Computed values

In experiments on Si0.5Ge0.5 (alloy, amorphous), the optical gap is 1.45 eV (film, hydrogenated a-Si,Ge:H, about 50 at.% Ge, glow discharge, Tauc plot). Calculations on a (11-20)-oriented SiGe surface in P3m1 (6.0 Å layer with hydrogen surface passivation) with RPBE yield a theoretical band gap of 1.67 eV.

With vdW-DF-cx, we obtain for a (001) slab of TiGeSi (thickness ≈ 9 Å, indices referred to the ordered cell, V substituted for the outermost Ge) a workfunction of 4.19 eV.

With DFT (LDA), we obtain for a (110)-oriented zincblende gallium mononitride surface in F-43m (9.7-Å-thick slab) a specific surface energy of 2.15 J/m2.

Calculations on AgCrTe2 in P-3m1 with DFT-HSE06 yield a magnetic moment per atom of 0.75 Bohr magnetons per atom.

Calculations on a neutral Pt vacancy in HfPtS4 in C2/m (36-atom cell, from the pure elements) with r2SCAN+D3(BJ) yield a formation energy E_f of 4.80 eV.

With r2SCAN+rVV10, we obtain for a sheet of YCl in R-3m (1 layer) (remark: doubtful: it includes the strain energy of another functional's geometry) a formation energy from the elements of -1.71 eV atom⁻¹.

Calculations on a neutral Cu vacancy defect in cuprite red copper oxide (48-site supercell) with DFT-PBE yield an average nearest-neighbor outward relaxation at the defect site of -0.049 Å and a maximum change in position of a host atom of 0.053 Å.

Experimentally, Al0.5In0.5N (alloy, wurtzite, P63mc) has an optical gap of 2.56 eV (film, sputtered on sapphire, degenerate n-type 10^20-10^21 cm-3, Burstein-Moss shifted). Calculations on a Sn-on-In substitution in InAlN2 in R-3m (dopant: Sn, 14.3%) with DFT-PBEsol yield a theoretical largest energy gap near the Fermi level of 1.559 eV and a theoretical occupied-unoccupied gap of 0.000 eV.